Simulation summary

crystal	case	method	remark	ΔGr at 1 bar and 100 °C [kJ/mol]	ΔGr at 1 bar and 200 °C [kJ/mol]	ΔGr at 1 bar and 300 °C [kJ/mol]	ΔGr at 1 bar and 400 °C [kJ/mol]
gas-phase reaction WF6 + SiCl(OSiH3)3 → WClF5 + SiF(OSiH3)3	second reactant: a molecular model of a chloride; surface modeled: silica	ωB97M-V//ωB97X-D3(BJ)	not checked against measurements	-10.8	-11.9	-13.1	-14.3
the gas-phase reaction Ru(C6H6) + C6H5OH → RuH(OC6H5)(C6H6)	second reactant: a molecular model of a phenolic hydroxyl; surface modeled: an oxidised carbon mask, or a resist	ωB97M-V//ωB97X-D3(BJ) (ωB97X-V for some structures)	not checked against measurements; the new group bends back onto the metal, which a surface may not allow	-109.1	-89.8	-70.6	-51.4
the gas-phase reaction Si(CH3)2(N(CH3)2)2 + SiCl(OSiH3)3 → SiCl(CH3)2(N(CH3)2) + Si(OSiH3)3(N(CH3)2)	second reactant: a molecular model of a chloride; surface modeled: silica	ωB97M-V//ωB97X-D3(BJ)	not checked against measurements	-28.2	-29.1	-30.1	-31.2